Computed values

When Ti at the Hf position next to Sc at the Hf position in monoclinic HfO<sub>2</sub> (charge -1, atom: Ti with 7 O at 1.83 to 2.34 Å, part of the defect) is calculated with HSE06 ΔSCF on r2SCAN geometries (remark: such values missed their lab check, which had only other elements), the Ti 2p XPS chemical shift vs. Ti on the Hf site (q = 0) is -0.32 eV.

We ran HSE06 on r2SCAN geometries on an O atom (bonded to 1 Ga and 3 Zn; 3.17 Å from the defect) at an O vacancy (charge +2; the missing O was bonded to 2 Ga and 1 Zn; nearest metals Zn at 1.8 Å, Ga at 2.1 Å, Ga at 2.6 Å, Zn at 3.0 Å and Ga at 3.3 Å) in amorphous gallium zinc oxide with an atomic Ga:Zn ratio of 2:1 (remark: such values missed their lab check; a learned potential made the glass; the sign means little, as η is near 1) and found that its ¹⁷O quadrupole coupling constant (C_Q) is 3.62 MHz.